Within r2SCAN, an O atom (bonded to 1 Ga and 2 Zn; to 1 Ga and 3 Zn without the defect; 2.68 Å from the defect) at an O vacancy (charge +2; the missing O was bonded to 1 Ga and 2 Zn; nearest metals Zn at 2.6 Å, Zn at 2.8 Å, Zn at 2.9 Å, Ga at 2.9 Å and Ga at 3.5 Å) in non-crystalline InGaZnO4 (remark: such values missed their lab check; a learned potential made the glass) is found to have a C_Q(¹⁷O) of 4.60 MHz and a quadrupole asymmetry parameter η of 0.35.